Simulation summary

* K2TaAsO6 [Fm-3m]: GGA-PBEsol me* 0.35 m_0
* In3ScO6 [R3]: GGA-PBEsol me* 0.27 m_0
* Sc4GaN5 [C2/m], -2% biaxial strain in the (100) plane: GGA-PBE me* 0.29 m_0
* cubic potassium germanium triiodide: WC (remark: doubtful: the gap is so narrow that the bands may be inverted) me* 0.06 m_0
* ZrGe2N4 [R3m], +3% [0001] uniaxial strain: GGA-PBEsol me* 0.13 m_0
* titanium orthosilicate [Pmma]: PW91 (remark: doubtful) me* 1.37 m_0
* KHF2 [I4/mcm], +0.75% uniaxial strain along [100]: GGA-PBE me* 0.57 m_0
* W3MoS2Se6 [Pm], +3% uniaxial strain along [010]: GFN1-xTB (tight binding) (remark: doubtful) me* 0.90 m_0
* Pb3HfZr2O9 [Cmmm]: DFT-LDA (remark: doubtful) me* 0.29 m_0
* YAl4BN6 [P3m1]: GGA-PBEsol (remark: doubtful) me* 1.52 m_0
* BSbO4 [I41/amd]: r²SCAN+D3(BJ) me* 0.30 m_0
* Pb2HfTiO6 [I4mm]: GGA-PBEsol (remark: doubtful) me* 0.86 m_0
* K3InCl6 [Fm-3m], 4.5 GPa: DFT-LDA me* 0.43 m_0
* BaSrHfPbO6 [Pmm2]: GGA-PBEsol me* 0.29 m_0
* Mg6S3SeTe2 [Pmm2]: DFT-LDA me* 0.20 m_0
* WMo2S6, two-dimensional (2D) nanosheet, biaxial in-plane strain ε = +1.2%: GGA-PBE me* 0.38 m_0